Ni5GeAs (P4/mmm, #123), neutral vacant nickel site (Va_{Ni}) (10-fold site), 28-atom cell by PBEsol -> density of electronic states g(E) within roughly 0.4 eV on either side of the Fermi level 0.540 states/eV per atom
Sr4Zn2AlSi5 (P-6m2) by r2SCAN -> density of electronic states g(E) within roughly 0.4 eV on either side of the Fermi level 0.354 states/eV per atom
IrYSi3 (I4mm, #107) by r2SCAN+D3(BJ)+SOC -> density of electronic states g(E) within roughly 0.4 eV on either side of the Fermi level 0.261 states/eV per atom
Zn6Cr (I4/mmm, #139), aluminum incorporated on the zinc sublattice (Al_{Zn}) (site 1 of 2), 1 in 24 by PBEsol -> density of electronic states g(E) within roughly 0.4 eV on either side of the Fermi level 0.424 states/eV per atom, spin polarization ratio near the Fermi energy -16.37 %, net spin magnetisation per cell 0.795 Bohr magnetons, maximum site-projected spin moment 1.220 Bohr magnetons
Ba4Ca4Zn3Cd (Cm) by PBEsol -> density of electronic states g(E) within roughly 0.4 eV on either side of the Fermi level 1.029 states/eV per atom, energy of mixing ΔE_mix (reference states: BaCaZn and BaCaCd, both in space group Cmcm) 3.777 meV/atom
Al3Ga3NAs5 (Pm, #6), neutral aluminum-on-arsenic antisite defect (Al_{As}) (site 1 of 5), 24-atom cell by r2SCAN -> density of electronic states g(E) within roughly 0.4 eV on either side of the Fermi level 0.170 states/eV per atom
L10 NiFe (P4/mmm), V substituting for Ni, 6.25% V by PBEsol (remark: doubtful) -> density of electronic states g(E) within roughly 0.4 eV on either side of the Fermi level 0.890 states/eV per atom, spin polarization ratio near the Fermi energy -21.34 %, net spin magnetisation per cell 46.55 Bohr magnetons, maximum site-projected spin moment 2.533 Bohr magnetons
ordered TiSi0.75Ge0.25 (P2/m, #10), neutral vacant silicon site (Va_{Si}) (site 3 of 3), 32-atom cell by HISS -> density of electronic states g(E) within roughly 0.4 eV on either side of the Fermi level 0.401 states/eV per atom